compound & system & method & remark & result \\
\hline
wurtzite GaN with 8.33% La on the cation sublattice & (0001) film at -2% biaxial strain, one quasi-random Ga44La4N48 cell, uniform polarization reversal through the layered hexagonal structure & r2SCAN+rVV10 & - & volume per cation site at the transition state 25.56 Å³; c/a ratio at the transition state 1.830; calculated bandgap energy (at the transition state) 1.5 eV \\
Ce-doped Pca21 HfO2, 12.5% of cation sites, with (010)-layered dopants occupying adjacent cation planes in sequence & stress-free, Hf28Ce4O64 cell, uniform polarization reversal with the polar and spacer layers swapping roles & r2SCAN+rVV10 & another path to the same state is lower & volume per cation site at the transition state 36.11 Å³; calculated bandgap energy (at the transition state) 2.4 eV \\
polar orthorhombic (Pca21) Hf0.5Zr0.5O2 with Ti on 6.25% of the cation sites & clamped to the polar phase's (111) plane at -1% biaxial strain, in its own lowest orientation, one quasi-random Hf15Zr15Ti2O64 cell & r2SCAN+rVV10 & - & V/N_cation 32.80 Å³; mean in-plane stress (tensile positive) -4.1 GPa \\
scandium-doped GaN, hexagonal BN-like polymorph with planarity enforced, 41.7% cation-site doping & clamped to the wurtzite phase's (0001) plane at +2% biaxial strain, one quasi-random Ga28Sc20N48 cell & r2SCAN+rVV10 & - & V/N_cation 23.28 Å³; c-to-a ratio 1.368; mean in-plane stress (tensile positive) -10.2 GPa \\
zinc blende Al0.75Sc0.25N doped with 12.5% Y on the cation sites & stress-free, one quasi-random Al30Sc12Y6N48 cell & r2SCAN+rVV10 & - & V/N_cation 24.25 Å³ \\
N-substituted t-phase Hf0.5Zr0.5O2 (space group P42/nmc), 9.38% of anion sites N, 4.69% of O sites vacant for charge compensation & stress-free, one quasi-random Hf16Zr16O55N6 cell & r2SCAN+rVV10 & - & V/N_cation 33.05 Å³ \\
polar Pca2₁ HfO2 containing Be on 3.12% of cation sites together with compensating O-site vacancies on 1.56% of O sites & (001) film at +2% biaxial strain, one quasi-random Hf31BeO63 cell & r2SCAN+rVV10 & - & V/N_cation 34.08 Å³; d_polar, anion average, referenced to fluorite sites 0.246 Å; mean in-plane stress (tensile positive) 8.1 GPa \\
non-polar orthorhombic Hf0.5Zr0.5O2 (space group Pbcn) with substitutional tungsten at 12.5% of cation sites and charge-compensating vacancies at 6.25% of cation sites & stress-free, one quasi-random Zr14Hf12W4O64 cell & r2SCAN+rVV10 & - & V/N_cation 34.47 Å³ \\
antipolar o-ZrO2 (Pbca) with 3.12% of cation sites occupied by Sc and 3.12% by Ta & stress-free, one quasi-random Zr30ScTaO64 cell & r2SCAN+rVV10 & - & V/N_cation 33.50 Å³ \\
P42/nmc Hf0.5Zr0.5O2 containing 6.25 cation% Y, 3.12 cation% Ti and compensating vacancies on 1.56% of O sites & stress-free, one quasi-random Zr15Hf14Y2TiO63 cell & r2SCAN+rVV10 & - & V/N_cation 33.30 Å³ \\
wurtzite GaN with Ca on 4.17% of the cation sites and Hf on 4.17% of the cation sites & stress-free, one quasi-random Ga44Ca2Hf2N48 cell & r2SCAN+rVV10 & - & V/N_cation 23.34 Å³; c-to-a ratio 1.617; mean wurtzite internal parameter u 0.3786 \\
wurtzite ZnO with 8.33% Mn on the cation sublattice & stress-free, one quasi-random Zn44Mn4O48 cell & r2SCAN+rVV10 & - & V/N_cation 23.64 Å³; c-to-a ratio 1.610; mean wurtzite internal parameter u 0.3797; net cell spin moment with initial moments aligned parallel 20 μB \\
wurtzite AlN with 8.33% La on the cation sublattice & (0001) film at -3% biaxial strain, one quasi-random Al44La4N48 cell, lowest unconstrained path found for polarization reversal in 48 formula units & r2SCAN+rVV10 & - & volume per cation site at the transition state 21.99 Å³; c/a ratio at the transition state 1.731; calculated bandgap energy (at the transition state) 3.0 eV \\
rock salt GaN with Sb on 8.33% of the cation sites & stress-free, one quasi-random Ga44Sb4N48 cell & r2SCAN+rVV10 & - & V/N_cation 19.79 Å³ \\
tetragonal (P42/nmc) HfO2 with Al on 3.12% of the cation sites and V on 3.12% of the cation sites & stress-free, one quasi-random Hf30AlVO64 cell & r2SCAN+rVV10 & the tetragonal cell is distorted, and is tetragonal only on average & V/N_cation 32.93 Å³ \\
antipolar o-HfO2 (Pbca) with 12.5% of cation sites occupied by In and 12.5% by Nb & stress-free, one quasi-random Hf24In4Nb4O64 cell & r2SCAN+rVV10 & - & V/N_cation 32.80 Å³ \\